Calculated properties

Zr₂Pd₂AlSb(110) surface (space group I4̄2d, tetragonal) (8.8 Å slab) was studied in DFT-HSE06, where its calculated VBM–CBM gap equals 0.00 eV. Within r2SCAN+rVV10, MgFe₂(101̄0) surface (space group P6₃/mmc, hexagonal) (8.3 Å slab) is found to have a net magnetization of 1.74 μ_B/atom. Within DFT-r2SCAN, Ti substituting for V (site 2 of 2) in YInV2O8 (space group I-4m2) (1 in 8) is found to have a total spin moment per cell of 1 μB and a largest single-site spin moment (m_max) of 0.175 μB. Within DFT-r2SCAN, Hf₂IrAl₃(101̄0) surface (space group P6₃/mmc, hexagonal) (13.5 Å slab) is found to have a calculated VBM–CBM gap of 0.00 eV. A neutral N vacancy (site 1 of 4) in Al3N2P (space group Cm) (36-atom cell) was studied in DFT (LDA) (remark: doubtful), where its total spin moment per cell equals 0.101 μB and its largest single-site spin moment (m_max) equals 0.005 μB. Within OFR2, YIr₂GaSi(100) surface (space group P4/nmm, tetragonal) (10.2 Å slab) is found to have a N(E) within ~0.2 eV of EF of 0.636 states/eV per atom. Within DFT-PBEsol, a (010)-cut slab of TiVO₄ (~8 Å thick ({100} of the parent tetragonal lattice)) is found to have a lattice parameter along the a axis of 3.727 Å, a unit-cell parameter b of 9.370 Å, a mean nearest-neighbor separation of 1.816 Å and a thickness t measured between outermost atomic centres of 6.155 Å. Within DFT-PBEsol, As substituting for Si in HfNi2Si2 (space group I4/mmm) (1 in 18) is found to have a N(E) within ~0.4 eV of EF of 0.522 states/eV per atom. Within DFT-PBEsol, a neutral vacancy on the Hg sublattice (site 2 of 3) in CdHg₃Zn₂Te₆ (space group Pm, monoclinic) (24 atoms per supercell) is found to have a calculated widest DOS gap near the Fermi level EF of 0.309 eV and a calculated HOMO-LUMO gap of 0.000 eV. Within DFT (LDA), a (0001) film of Ca (about 13 Å thick) is found to have a workfunction of 3.12 eV. L21 CrRu₂Sn was studied in DFT-PBEsol (remark: not the ground state), where its net magnetization equals 0.52 μ_B/atom. BaAlInPo4 (space group I222) was studied in DFT-r2SCAN, where its hole effective mass (harmonic mean over directions) equals 0.241 m_e, its Voigt–Reuss–Hill shear modulus equals 12.79 GPa, its Hill Young's modulus EH equals 32.02 GPa, its mixing energy relative to BaAl₂Po₄ and BaIn₂Po₄ in the I422 structure equals 2.829 meV atom⁻¹, its Poisson's ratio (Voigt–Reuss–Hill average) equals 0.252 and its polycrystalline P-wave velocity equals 2.407 km/s. BaIrAs₂(001) surface (space group Cmcm, orthorhombic) (4.5 Å slab) was studied in HSEsol (remark: doubtful), where its workfunction equals 2.92 eV. Within DFT-HSE06, S substituting for I in Sr2OI2 (space group Ibam) (1 in 12) is found to have a calculated widest DOS gap near the Fermi level EF of 2.306 eV, a calculated HOMO-LUMO gap of 1.973 eV, a total spin moment per cell of 1 μB and a largest single-site spin moment (m_max) of 0.671 μB. Sc on the Zr site in ZrMnFeP₂ (space group I4̄m2, tetragonal) (1/5 substitution) was studied in TM, where its N(E) within ~0.4 eV of EF equals 0.596 states/eV per atom. Tl₅Br₄I(100) surface (space group C2/m, monoclinic) (13.5 Å slab) was studied in DFT-PBEsol, where its E_surf equals 0.19 J/m2.